DFT results

| Compound | System | Method | Remark | Result |
|---|---|---|---|---|
| a-HfO<sub>2</sub> (6.7 OH/nm²) | reaction [C4H10O3P]H* + HfCp(NMe2)3 → [C4H10O3P]Hf(C5H5)(NMe2)2* + HNMe2 (HfCp(NMe2)3 = (cyclopentadienyl)tris(dimethylamido)hafnium) at a full inhibitor layer of butylphosphonic acid (bound by BuPO3H2 + OH* → PC4H10O3* + H2O; 3.3 per nm²), A = 1.19 nm² per cell | HSE06-D3(BJ)//r2SCAN+rVV10 | not checked against measurements; one patch of a glass that a learned potential made | reaction energy from the separated reactants to the adsorbed products -0.71 eV; E(separated products) − E(separated reactants) -0.77 eV |
| cassiterite (tin(IV) oxide) | vacancy–F complex (VSn–FO), charge -2, spin 1/2, about C1 symmetry, nucleus: O with 2 Sn at 2.07 to 2.10 Å, with the most spin | HSE | - | ¹⁷O principal hyperfine coupling constant (smallest in magnitude) 80.5 MHz; ¹⁷O principal hyperfine coupling constant (middle by magnitude) 84.6 MHz; largest-magnitude principal value of the ¹⁷O hyperfine tensor -319 MHz; core-polarization contribution to the ¹⁷O isotropic hyperfine coupling constant 115 MHz |